Calculated properties

Calculations on Cu2MgIn2S5 [Cm] with phonons at Γ and the response to a field (r²SCAN) yield a static dielectric constant used in AMSET of 10.2 and an effective polar phonon energy of 35 meV.
Calculations on ordered HgAs1.5P0.5 [P21] (temperature: 600, bands: hse06, carriers: holes, doping: 19) with phonons at Γ and the response to a field (r²SCAN) yield a static dielectric constant used in AMSET of 19.3 and an effective polar phonon energy of 9 meV.
With phonons at Γ and the response to a field (r²SCAN), we obtain for MgB4 [Pnma] (temperature: 300, bands: hse06, carriers: electrons, doping: 19) a static dielectric constant used in AMSET of 21.6 and an effective polar phonon energy of 37 meV.
Calculations on In18O19 [Imm2] (temperature: 900, bands: hse06, carriers: electrons, doping: 19) with phonons at Γ and the response to a field (r²SCAN) yield a static dielectric constant used in AMSET of 11.0 and an effective polar phonon energy of 48 meV.
Calculations on Pb4S7 [C2] (temperature: 300, bands: hse06, carriers: holes, doping: 19) with phonons at Γ and the response to a field (r²SCAN+rVV10) yield a static dielectric constant used in AMSET of 37.3 and an effective polar phonon energy of 25 meV.
With phonons at Γ and the response to a field (r²SCAN+rVV10), we obtain for MgTe [Fm-3m] (temperature: 900, bands: hse06, carriers: electrons, doping: 19) a static dielectric constant used in AMSET of 21.6 and an effective polar phonon energy of 32 meV.
With phonons at Γ and the response to a field (r²SCAN+rVV10), we obtain for SrZn2Sb2 [Pnma] (temperature: 300, bands: hse06, carriers: holes, doping: 19) a static dielectric constant used in AMSET of 25.6 and an effective polar phonon energy of 16 meV.
Calculations on Co3IrGe3Sb6Te3 [R-3] (temperature: 300, bands: hse06, carriers: electrons, doping: 19) with phonons at Γ and the response to a field (r²SCAN) yield a static dielectric constant used in AMSET of 31.3 and an effective polar phonon energy of 25 meV.
Calculations on Y4NiRh3BiTe3 [R3m] (temperature: 600, bands: hse06, carriers: holes, doping: 19) with phonons at Γ and the response to a field (r²SCAN+rVV10) yield a static dielectric constant used in AMSET of 20.2 and an effective polar phonon energy of 23 meV.
With phonons at Γ and the response to a field (r²SCAN), we obtain for Ru2ZrSi [Fm-3m] (temperature: 900, bands: hse06, carriers: holes, doping: 19) a static dielectric constant used in AMSET of 57.1 and an effective polar phonon energy of 39 meV.
Calculations on ordered SnSe0.5S0.5 [Pmc21] (temperature: 900, bands: hse06, carriers: electrons, doping: 19) with phonons at Γ and the response to a field (r²SCAN+rVV10) yield a static dielectric constant used in AMSET of 30.0 and an effective polar phonon energy of 25 meV.
With phonons at Γ and the response to a field (r²SCAN+rVV10), we obtain for CaPb4Se5 [I4/m] (temperature: 600, bands: hse06, carriers: holes, doping: 19) a static dielectric constant used in AMSET of 75.5 and an effective polar phonon energy of 19 meV.